Simulation summary

According to LDA, cubic perovskite NbBaO₃ (space group Pm3̄m) (-1% biaxial strain parallel to (110)) has a density of states N(E) averaged over approximately E_F ± 0.2 eV of 0.243 states/eV per atom.
At the optB86b-vdW+SOC level, GaCo₂Fe (space group Fm3̄m) (under 6 GPa) shows a density of states N(E) averaged over approximately E_F ± 0.2 eV of 0.338 states/eV per atom, a maximum site-projected spin moment of 2.694 μ_B and a largest orbital moment magnitude on any atom of 0.051 μ_B.
At the rev-vdW-DF2 level, ZrNi6Zn (space group P-6m2) shows a density of states N(E) averaged over approximately E_F ± 0.2 eV of 1.110 states/eV per atom, a near-E_F spin polarization of -10.00 % and a maximum site-projected spin moment of 0.047 μ_B.
According to HSE06, BiAg₆Au₂ (space group Immm) (under 3 GPa) (remark: doubtful: the k-mesh, or the interpolation on it, may be too coarse) has a density of states N(E) averaged over approximately E_F ± 0.2 eV of 0.209 states/eV per atom.
At the HSE06+D3(BJ) level, TaHfS₂Se₂ (space group C2/m) (-1.5% biaxial strain parallel to (100)) shows a density of states N(E) averaged over approximately E_F ± 0.2 eV of 0.245 states/eV per atom.
According to PBEsol, Co₂Fe₇ (space group P3̄m1) (+1.5% biaxial strain parallel to (0001)) has a density of states N(E) averaged over approximately E_F ± 0.2 eV of 0.607 states/eV per atom, a near-E_F spin polarization of 6.62 %, a maximum site-projected spin moment of 2.566 μ_B and a mean in-plane stress σ_∥ (positive = tensile) of 6.299 GPa.
At the PBEsol level, W₂ZrTaC₃ (space group R3m) shows a density of states N(E) averaged over approximately E_F ± 0.2 eV of 0.426 states/eV per atom.
At the AM05 level, AlB2-type hafnium diboride (+3% [0001] uniaxial strain) shows a density of states N(E) averaged over approximately E_F ± 0.2 eV of 0.100 states/eV per atom, a strain energy per atom of 11.78 meV/atom and a uniaxial stress σ (positive in tension) of 12.87 GPa.
At the WC level, PdCrMo₂N (space group P4/mmm) shows a density of states N(E) averaged over approximately E_F ± 0.2 eV of 0.956 states/eV per atom, a near-E_F spin polarization of 1.66 % and a maximum site-projected spin moment of 0.596 μ_B.
According to PBEsol, Sn₄CSi₃ (space group Amm2) ((001)-plane biaxial strain: +1%, cell clamped out of plane) has a density of states N(E) averaged over approximately E_F ± 0.2 eV of 0.118 states/eV per atom, a strain energy per atom of 2.117 meV/atom and a mean in-plane stress σ_∥ (positive = tensile) of 1.451 GPa.
At the AM05 level, RuMnV₄ (space group P4/mmm) shows a density of states N(E) averaged over approximately E_F ± 0.2 eV of 0.613 states/eV per atom.
At the LDA level, ZrKS₂ (space group R3̄m) shows a density of states N(E) averaged over approximately E_F ± 0.2 eV of 0.409 states/eV per atom, an average v_F of 5.114 10⁵ m/s, a polycrystalline shear modulus in the Voigt-Reuss-Hill approximation of 42.26 GPa, a Young's modulus (Voigt–Reuss–Hill average) of 105.1 GPa, an elastic stiffness coefficient c11 of 130.2 GPa and an elastic stiffness coefficient c12 of 33.72 GPa.
According to PBEsol, V3Ir3Ge2Si (space group P-62m) (on the lattice of Nb3Ir3Ge2Si) has a density of states N(E) averaged over approximately E_F ± 0.2 eV of 0.942 states/eV per atom, a near-E_F spin polarization of 47.57 % and a maximum site-projected spin moment of 1.300 μ_B.
According to HSE06, CuCoWNb (space group Pmm2) has a density of states N(E) averaged over approximately E_F ± 0.2 eV of 0.481 states/eV per atom and an average v_F of 5.049 10⁵ m/s.
According to r2SCAN, PbFeBa₂O₆ (space group Fm3̄m) (under 12 GPa) (remark: not the ground state) has a density of states N(E) averaged over approximately E_F ± 0.2 eV of 0.115 states/eV per atom, a near-E_F spin polarization of 78.83 % and a maximum site-projected spin moment of 3.259 μ_B.
At the MGGAC level, ZnHg₂Se₃ (space group P3̄m1) shows a density of states N(E) averaged over approximately E_F ± 0.2 eV of 0.357 states/eV per atom.